Calculated properties

compound	space group	system	method	remark	result
wurtzite beryllium oxide	-	complex of substitutional F on the O site and an O vacancy (F_O–V_O), in its lowest form at each charge	HSE06 hybrid DFT	not checked against measurements	lowest eigenvalue of the elastic dipole tensor in charge state +1, with the Fermi level at the VBM (positive for lattice expansion) -2.9 eV; intermediate principal double-force moment of the defect (elastic dipole, positive = expansive), charge +1, Fermi level at the top of the valence band -1.7 eV; P_max(q = +1, E_F = E_VBM), largest eigenvalue of the elastic dipole tensor (positive = expansion) 5.4 eV
amorphous In-Ga-Zn oxide (In:Ga:Zn = 2:3:1)	-	H atom (neighbours Ga at 1.54 Å (which has 3 O); nearest O at 2.24 and 2.62 Å) at an O vacancy with one H 3.0 Å away (charge 0; as H on metal; the missing O was bonded to 2 Ga and 1 Zn; the metals nearest to the vacant site are Zn at 2.1 Å, In at 2.1 Å, In at 2.5 Å, Ga at 3.2 Å and Ga at 3.6 Å)	r2SCAN meta-GGA	not checked against measurements; a learned potential made the glass; this form is never the stable one in HSE06	Fermi contact term of the ¹H hyperfine interaction 6.5 MHz; smallest-magnitude eigenvalue of the ¹H hyperfine matrix 5.1 MHz; principal hyperfine parameter A_ii of ¹H (second largest in magnitude) 5.4 MHz; ¹H hyperfine coupling tensor principal component (largest in magnitude) 9.1 MHz
C_S in the top S plane paired with the nearest-site C_S in the bottom plane of free-standing ML 2H-MoS2	-	-	r2SCAN+rVV10 + spin-orbit coupling	such values missed their lab check	double acceptor level (2-/1-) above E_v 1.93 eV; double acceptor level (2-/1-) below E_c -0.20 eV; charge-state transition energy E(-1/-2) on the absolute vacuum scale -4.19 eV
Ge4SeS3	P-1	substitutional Sb on the Ge site (Sb_Ge), an ordered alloy, on the 2i site with 3 S neighbours at a mean 2.44 Å, with the pure elements as reservoirs	rev-vdW-DF2 with HSE06 band edges	not checked against measurements	formation energy ΔE_f with the Fermi level at the center of the bandgap 0.71 eV; equilibrium charge state for a mid-gap Fermi level 1 e
AuAl2 (purple plague)	Fm-3m	Ar_i migration, on the way Ar takes a site of Al and pushes that atom out	r2SCAN+rVV10 + harmonic transition-state theory on rescaled r2SCAN geometries and vibrations	not checked against measurements; one saddle of the network is mostly a move of host atoms, with an assumed prefactor; most of the impurity would be trapped at vacancies, so a measured diffusivity would be lower	log10 of the diffusion coefficient in m²/s at 100 °C -11.4; log10 of the diffusion coefficient in m²/s at 400 °C -8.8; log10 of the diffusion coefficient in m²/s at 800 °C -7.7; diffusion activation energy Q (from the slope of the Arrhenius plot at 400 °C) 0.41 eV; base-10 logarithm of the Arrhenius prefactor for diffusion in m²/s at 400 °C -5.7
NiAl (nickel monoaluminide)	Pm-3m	Ti randomly substituted for Al, 2.8 per 100 lattice sites, or 6% of the Al sites	r2SCAN on PBEsol geometries	-	estimated relative weight of Ni states in the Fermi-level PDOS 86 %; estimated relative weight of Al states in the Fermi-level PDOS 7 %; estimated relative weight of Ti states in the Fermi-level PDOS 6 %
alpha-Al2O3	R-3c	F on O's site next to Zn on Al's site, charge -1, spin 1/2, about C1 symmetry, nucleus: Zn with 3 O at 1.93 to 2.24 Å and 1 F at 2.06 Å, part of the defect and with the most spin	HSE06 hybrid DFT	this charge is never the stable one; the isotropic part lacks core polarization	⁶⁷Zn A-tensor principal value closest to zero 429 MHz; intermediate-magnitude principal value of the ⁶⁷Zn hyperfine tensor 431 MHz; ⁶⁷Zn principal hyperfine coupling constant (largest in magnitude) 452 MHz
TiAl (titanium aluminide)	P4/mmm	free-standing wire, 1.27 nm across and running along [001],, indices of the four-atom cell, 32 atoms per repeat, as Al16Ti16, 300 K, current along the wire	r2SCAN meta-GGA	not checked against measurements; magnetic here, unlike the bulk, perhaps spuriously	ballistic conductance G with a rigid -0.2 eV shift of the Fermi level 6.30 G₀; ballistic conductance G with a rigid -0.1 eV shift of the Fermi level 5.67 G₀; ballistic conductance G with a rigid +0.1 eV shift of the Fermi level 6.45 G₀; ballistic conductance G with a rigid +0.2 eV shift of the Fermi level 6.85 G₀
reaction Ru(CH3)Cp(CO)2* → Ru(cyclo[CCHCHCHCH])(CH3)(CO)2* + H* on Ru(0001)	-	-	harmonic transition-state theory on optB88-vdW//rev-vdW-DF2	the same calculation in rev-vdW-DF2 missed its lab check on barriers; a ligand is bound by another atom than usual; an adsorbate's ring lies on the surface, and has nearly left its metal; it probably has a faster way to split	log10 of the backward rate constant in site⁻¹ s⁻¹ at 300 °C and unit coverages -2.8
clean Ge(100)-p(2×2) with buckled dimers	-	N atom (bonded to 2 C and Sn; one of 2 alike) of intact adsorbed Sn(NMe2)4, coverage 0.78 per nm²	PBEsol ΔSCF on r2SCAN+rVV10 geometries	not checked against measurements; at best metastable, as a reacted form is lower; less sure, as electrons probably drifted into a level that the hole pulls down	shift in N 1s binding energy from that of N bonded to 2 C and Sn in tetrakis(dimethylamido)tin(IV) vapour -0.22 eV
Si3N4/GaN (polar faces)	-	N atom (bonded to 4 Si at 1.82 to 2.02 Å; 4.6 Å from the defect's centre; 5.5 Å into the amorphous Si3N4 from the interface at the N face (000-1) of GaN) at an N vacancy (charge +3; 5.1 Å into the amorphous Si3N4 from the interface at the Ga face (0001) of GaN) in a stack	r2SCAN ΔSCF on HSE06 geometries	atoms' shifts narrowly missed their lab check; one small model of the interface; includes a wider rearrangement of the stack; a lower structure may be missing; includes this model's interface dipole	ΔE_B(N 1s) with respect to the mean E_B inside the GaN without the defect 2.08 eV
amorphous InZnO_x (In/Zn = 1/1)	-	In atom (bonded to 5 O; 3.68 Å from the defect) at interstitial H (charge +1; as a hydroxyl; nearest metals In at 2.6 Å, Zn at 2.6 Å, In at 2.6 Å, In at 2.7 Å and In at 3.2 Å)	r2SCAN meta-GGA	such values missed their lab check, which had only other elements; a learned potential made the glass	¹¹⁵In NQCC (C_Q) 285 MHz; EFG asymmetry parameter η 0.31
α-cristobalite SiO2(101), Si–H coverage 4.9 nm⁻²	-	one impact of a neutral 25 eV Ar atom, incident along the normal, on a line that passes 0.66 Å from H 0.8 Å above the top and 1.16 Å from Si 0.5 Å below the top, slab at 0 K	r2SCAN molecular dynamics	not checked against measurements; one trajectory, not a mean	θ_f (scattered Ar, from normal) 41 degrees; Ar scattering angle on reflection (0 = undeflected) 139 degrees
Si(111) slab with Cl surface coverage of 3.9 atoms per square nanometre, built from the bare (2×2) surface with adatoms and rest atoms	-	removal of one surface atom as SiCl(g), 1.53 nm² cell	rev-vdW-DF2//r2SCAN+rVV10	not checked against measurements; an upper bound	minimum removal energy over the sites sampled, any ligands coming from the surface 4.36 eV
substitutional Mo on the Al site at the Σ5(210)[001] symmetric tilt grain boundary of CsCl-type RuAl	-	0.84 solute atoms per nm²	PBEsol + Landauer transport	the same calculation in r2SCAN missed its lab check on pure metals' clean boundaries; the solute hardly binds there; the solute's site lies off the boundary plane; may not be converged	segregation-induced change in GB specific resistance 0.12 fΩ m²; specific resistance 1.82 fΩ m²; electron reflection coefficient R (mean) 70.8 %; area-normalized Landauer conductance 0.3899 ×10¹⁵ S/m²
C (carbon)	Fd-3m	Fe in an interstitial position (Fe_i), charge -2	PBEsol (partly with r2SCAN force constants) + T-matrix	not checked against measurements; from a small supercell, whose images affect the defect strongly	ν_res, lowest resonant scattering frequency of phonons, sharp or broad, from phase shifts 8.0 THz
the aqueous oxidation of the Si-H bond of SiH(SiH3)2-H (a cluster model of silicon) by H2O2	-	2 further explicit waters, etchant at 1 mol/L, an alternative to the lowest path found, one-step oxidation	DLPNO-CCSD(T)/CBS//B3LYP-D4 plus ωB97M-V/SMD solvation	this method missed its lab check; a closed shell was kept, though an open one is lower	ΔG‡ at 25 °C (maximum rise in G from the reactants or any prior minimum) 147.3 kJ/mol
gas-phase abstraction Al(CH3CH(CH3)O)(CH3)2 + F -> Al(CH3C(CH3)O)(CH3)2 + HF	-	-	ωB97X-D3(BJ)	-	Al Hirshfeld charge (first product) 0.62 e; d(F–H) of the new bond in the second product 0.93 angstrom; Mayer bond index for the F-H bond formed in the second product 0.97; Hirshfeld charge of the fluorine atom in the second product -0.22 e
wurtzite AlN	P63mc	Zr on Al's site next to Zr on Al's site, charge -2, atom: Zr with 5 N at 2.10 to 2.64 Å, part of the defect	r2SCAN ΔSCF	such values missed their lab check, which had only other elements; less sure, as charge may have moved towards the hole	ΔE_B(Zr 3d) relative to Zr_Al (q = +1) -4.91 eV; final-state contribution to the Zr 3d core-level shift relative to Zr on the Al site in charge state +1 -0.92 eV
V_O with NH added, near the amorphous La2O3/amorphous SiO2 interface	-	0.5 Å into the amorphous La2O3 from interface 1	HSE06 hybrid DFT	one site in one model; the glass itself may hold the carrier; the passivant doesn't stay bonded at the defect; includes a wider rearrangement of the stack; its depth differs with its charge; this method missed its lab check	E_t − E_v (0/-2), a-La2O3 4.13 eV
polar orthorhombic (Pca21) ZrO2 with Ce on 12.5% of the cation sites	-	(111) film at +2% biaxial strain, one quasi-random Zr28Ce4O64 cell, uniform polarization reversal with oxygen crossing the cation planes, through Pbcm	r2SCAN+rVV10	not checked against measurements	transition-state energy for polarization switching, relative to the initial polar state 145.1 meV per formula unit; E_reversed − E_initial (dopants fixed in place) -6.3 meV per formula unit; spontaneous polarisation along c, taken as half the switched charge 75.1 μC cm⁻²; spontaneous polarization in the film thickness direction 42.7 μC cm⁻²
TiB2	P6/mmm	Au migration by the interstitial mechanism	r2SCAN meta-GGA	not checked against measurements	E_m in the (001) plane 2.81 eV; upper bound on the migration barrier for three-dimensional diffusion 3.43 eV; energy of the true interstitial relative to the lowest-energy configuration, in which it occupies a host site 2.42 eV; interstitial migration energy E_m along a path that never takes a substitutional site 0.39 eV
P substituting for Al at the Σ5 (310)[001] symmetric tilt grain boundary in θ-CuAl2	-	1.1 solute atoms per nm²	PBEsol + Landauer transport	the same calculation in r2SCAN missed its lab check on pure metals' clean boundaries; may include another fault beside the boundary; may not be converged	segregation-induced change in GB specific resistance 0.158 fΩ m²; specific resistance 0.605 fΩ m²; electron reflection coefficient R (mean) 36.7 %; area-normalized Landauer conductance 0.6059 ×10¹⁵ S/m²
Ga2O3 (amorphous)	-	O atom (bonded to 3 Ga at 1.84 to 2.10 Å) (the lower in coupling of 2 such), defect-free, quenched sample 7	r2SCAN meta-GGA	such values missed their lab check; a learned potential made the glass	C_Q(¹⁷O) 4.38 MHz; EFG asymmetry parameter η 0.25
amorphous GaZnO_x (Ga/Zn = 5/1)	-	Ga atom (bonded to 4 O; 2.74 Å from the defect) at interstitial H (charge -1; as H on metal; nearest metals Ga at 1.5 Å, Zn at 2.2 Å, Ga at 2.7 Å, Ga at 3.0 Å and Ga at 3.3 Å)	LAK on r2SCAN geometries	such values missed their lab check; a learned potential made the glass; usually not the lowest form at this charge; includes a lasting rearrangement of the glass	C_Q(⁷¹Ga) 6.1 MHz
the reactant complex of the gas-phase oxidative addition RhCl3 + CH3CH2I → Rh(C2H5)Cl3I	-	singlet	ωB97M-V//ωB97X-D3(BJ)	not checked against measurements; a ground state's spin is unsure	enthalpy minus the summed enthalpies of the isolated reactants, all at 298 K -85.9 kJ/mol
amorphous Si3N4 with 4.3 NH2 and 4.3 NH per nm²	-	N atom (in a molecule with no bond to the surface; bonded to 2 C and Si; accepting an H bond from N) of intact adsorbed SiMe3(NMe2), coverage 0.86 per nm²	r2SCAN ΔSCF on r2SCAN+rVV10 geometries	its lab check passed, but had no case like this; one small patch, and a learned potential made the glass; the surface is metastable, as it has a lower form	N 1s core-level binding energy (CLBE, from the surface's pre-adsorption vacuum level, aligned to one measured peak) 403.18 eV; nitrogen 1s core-electron binding energy shift (ΔCEBE) from the same level in the substrate 2.16 eV; N 1s CLS in the initial-state approximation, relative to the substrate peak 1.47 eV; final-state (screening) contribution to the N 1s binding energy shift from the substrate line 0.69 eV
luzonite Ga3AlAs4	P-43m	substitutional Ag on the Ga site (Ag_Ga), an ordered alloy	r2SCAN meta-GGA	-	Bader charge on Ag for defect charge state q = -1 0.09 e; Bader charge on Ag for defect charge state q = -2 0.05 e
SiO2 on 4H-SiC(11-20)	-	O atom (bonded to 1 C at 1.48 Å and 1 Si at 1.70 Å with an angle of 119°; 2.6 Å from the defect's centre; 0.9 Å into the amorphous SiO2 from the interface) at an O vacancy (charge 0; 3.1 Å into the amorphous SiO2 from the interface) in a stack	HSE06 ΔSCF	atoms' shifts narrowly missed their lab check; one small model of the interface	O 1s binding energy shift with respect to the same atom without the defect -0.21 eV
antipolar Pbca phase of ZrO2 with Pr substituted on 18.8% of the cation sites and 4.69% of the O sites vacant for charge compensation	-	stress-free, one quasi-random Zr26Pr6O61 cell	r2SCAN+rVV10	not checked against measurements	min(a_pc, b_pc, c_pc) 5.166 angstrom; length of the middle pseudocubic axis 5.185 angstrom; longest edge of the pseudocubic cell 5.279 angstrom
4H-silicon carbide	-	complex of substitutional B on the Si site and substitutional Ge on the Si site (B_Si–Ge_Si), 4H polytype, charge 0, spin 1/2, on the hexagonal site of Si and the hexagonal site of Si, about C1 symmetry, nucleus: Si with 4 C at 1.86 to 1.89 Å, 1.86 Å from the atom with the most spin, the lower in isotropic coupling's size of 2 such	r2SCAN on HSE06 geometries	the isotropic part lacks core polarization	isotropic part of the ²⁹Si hyperfine tensor 24.8 MHz; anisotropic HF interaction constant b for ²⁹Si (defined by A∥ = a + 2b) 0.49 MHz
gaseous Ta(NtBu)(NEt2)2	-	name: (tert-butylimido)bis(diethylamido)tantalum	G0W0@ωB97X-D3(BJ)//ωB97X-D3(BJ)	not checked against measurements	binding energy of occupied level 7, counted from the highest, with levels of like energy grouped 11.6 eV; binding energy of occupied level 8, counted from the highest, with levels of like energy grouped 11.7 eV; binding energy of occupied level 9, counted from the highest, with levels of like energy grouped 12.2 eV; binding energy of occupied level 10, counted from the highest, with levels of like energy grouped 12.6 eV; binding energy of occupied level 11, counted from the highest, with levels of like energy grouped 12.9 eV; binding energy of occupied level 12, counted from the highest, with levels of like energy grouped 13.2 eV